Calculated properties

Q: What does PBE0-D3(BJ)//ωB97X-D3(BJ) give for the gas-phase dissociation AuCl(CNMe) → AuCl + CNMe (CNMe: methyl isocyanide) (remark: not checked against measurements)?
A: The bond dissociation energy D_0 is 2.94 eV.

Task: estimate the ωB97M-V//ωB97X-D3(BJ) result for the gas-phase dissociation BHMeCl → BMeCl + H (remark: not checked against measurements).
Answer: bond dissociation energy D_0 4.48 eV

Task: estimate the ωB97M-V//ωB97X-D3(BJ) result for the gas-phase dissociation AuMe(PH3) → AuMe + PH3 (remark: not checked against measurements).
Answer: bond dissociation energy D_0 1.45 eV

Q: What does r2SCAN-D4//ωB97X-D3(BJ) give for the gas-phase dissociation HfCl3(OiPr) → HfCl3 + OiPr (remark: not checked against measurements)?
A: The bond dissociation energy D_0 is 5.30 eV.